We ran PBEsol on Mn2MgP2 (#164) and found that its lowest optical phonon at the zone centre (negative if imaginary) is 171.6 cm⁻¹.

When AuHf (#129) is calculated with PET-OMAD-S (machine-learned potential), the elastic constant C44 is 87.61 GPa, the Poisson's ratio (Hill average) is 0.303, the longitudinal speed of sound in a polycrystal is 3.729 km/s, the transverse speed of sound in a polycrystal is 1.982 km/s and the elastic Debye temperature is 247.8 K.

When Sn2AgNi2Pd (#65) is calculated with r²SCAN, the volume is 17.8 Å³/atom.

When cubic cadmium fluoride (uniaxial strain ∥ [111]: -0.75%) is calculated with rev-vdW-DF2, the theoretical band gap is 2.86 eV. In experiments on unstrained CdF2 (Fm-3m), the band gap is 8.0 eV (approximate value).